1. palladium silicide [Pnma], neutral palladium-on-silicon antisite defect (Pd_Si), Pd-rich case, periodic cell with 24 atoms: PBEsol formation enthalpy 0.52 eV
2. Sn2S3Se [P3m1], neutral S interstitial, under +1% of biaxial strain in the (0001) plane, 24-atom cell, from the pure elements: MACE-MPA-0 (machine-learned potential) (remark: doubtful: it includes the strain energy of another functional's geometry) formation enthalpy 1.80 eV
3. SnSiGe2 [P3m1], neutral Ge-on-Sn antisite (next to 4 Ge), 32-atom cell, from the pure elements: rev-vdW-DF2 (remark: doubtful: it includes the strain energy of another functional's geometry) formation enthalpy -0.27 eV
4. scandium indium aluminum nitride (ScIn3Al2N6) [Cm], neutral indium-on-aluminum antisite defect (In_Al) (site 2 of 2), pure-element reservoirs, 36-atom supercell: PBE (remark: doubtful: it includes the strain energy of another functional's geometry) formation enthalpy 3.02 eV
5. yttrium indium nitride (YInN2) [P4/mmm], neutral yttrium self-interstitial (Y_i), pure-element reservoirs, 32-atom supercell: PBE (remark: doubtful) formation enthalpy 2.21 eV
6. Ga5AlN3P3 [P3m1], neutral gallium-on-aluminum antisite defect (Ga_Al), pure-element reservoirs, 48-atom supercell: r2SCAN+D3(BJ) (remark: doubtful: it includes the strain energy of another functional's geometry) formation enthalpy 1.58 eV
7. PbGe3Te4 [Cm], neutral Pb-on-Te antisite (site 2 of 3), 24-atom cell, from the pure elements: SCAN (remark: doubtful: it includes the strain energy of another functional's geometry) formation enthalpy 1.43 eV
8. Hf2SSe2Te [P3m1], neutral S-on-Hf antisite (next to 3 Se and 3 Te), 24-atom cell, from the pure elements: LDA (remark: doubtful: it includes the strain energy of another functional's geometry) formation enthalpy 3.88 eV
9. Sn3SSe2 [P-3m1], neutral tin vacancy (V_Sn) (next to 6 Se), pure-element reservoirs, 24-atom supercell: rev-vdW-DF2 (remark: doubtful: it includes the strain energy of another functional's geometry) formation enthalpy 0.98 eV
10. hexagonal diamond (carbon), neutral hydrogen in an interstitial position (H_i), pure-element reservoirs, 72-atom supercell: r2SCAN+rVV10 (remark: doubtful: it includes the strain energy of another functional's geometry) formation enthalpy 5.20 eV
11. Ti2CSi [Pmm2], neutral titanium vacancy (V_Ti) (12-fold site), biaxial ε∥ = +0.8%, (001) plane in the ordered lattice's basis, cell size 32 atoms, μi at pure-element values: PET-OMAD-S (machine-learned potential) formation enthalpy 2.27 eV
12. zinc-blende cadmium selenide, neutral selenium-on-cadmium antisite defect (Se_Cd), Se-rich case, periodic cell with 32 atoms: PBE formation enthalpy 1.32 eV
13. ordered Ge0.5Si2.5N4 [R-3m], neutral hydrogen in an interstitial position (H_i), pure-element reservoirs, 28-atom supercell: SevenNet-l3i5 (machine-learned potential) (remark: doubtful) formation enthalpy 2.11 eV
14. thallium bismuth sulfide [R-3m], neutral sulfur self-interstitial (S_i), +1.5% biaxial (0001) strain, 28-atom supercell, elemental reference states: PET-OMat-S (machine-learned potential) formation enthalpy 0.99 eV
15. ordered Cd0.5Hg0.5Cl0.75I1.25 [Pmm2], neutral iodine self-interstitial (I_i), pure-element reservoirs, 24-atom supercell: MACE-MPA-0+D3(BJ) (machine-learned potential) formation enthalpy 0.46 eV
16. NaSbO3 [Fd-3m], neutral Na vacancy, 40-atom cell, from the pure elements: RPBE (remark: doubtful: it includes the strain energy of another functional's geometry) formation enthalpy 4.08 eV